{"compound": "Al(110) surface carrying 6.7 adsorbed oxygen atoms per nm², with no termination before adsorption", "system": "0.90 nm² cell", "method": "r2SCAN+rVV10", "remark": "a rebuilt layer, which a real surface needn't reach; from a provisional projection", "avg. ICOHP (Al–Al back bonds, intact), before modification, surface Al binding 1 added O [eV]": -2.06, "post-modification mean ICOHP of surviving Al-Al back bonds at surface Al bonded to 1 added O [eV]": -1.70}
{"compound": "H-covered RuAl(110) at a coverage of 23.9 H atoms/nm², starting from the clean surface", "system": "1.00 nm² cell", "method": "r2SCAN+rVV10", "remark": "from a provisional projection; r2SCAN+rVV10's magnetism here may be an artefact", "initial-state average ICOHP of the back bonds to Al left unbroken, for surface Ru that gains 4 added H neighbours [eV]": -1.94, "average Ru-Al back-bond ICOHP after surface modification (unbroken bonds, surface Ru with 4 added H) [eV]": -1.56}